4H-SiC, F_i-Mg_Si, 4H polytype, charge +1, spin 1, on the quasi-cubic site of Si, about Cs symmetry, nucleus: C with 3 Si at 1.83 to 1.85 Å and 1 Mg at 2.03 Å, 3.59 Å from the atom with the most spin by DD-PBE0 on HSE06 geometries => isotropic ¹³C hyperfine coupling constant 9.10 MHz, axial component b of the carbon-13 hyperfine tensor (A∥ = a + 2b) 11.3 MHz, spin density integrated over the atom's Voronoi cell 0.230 electrons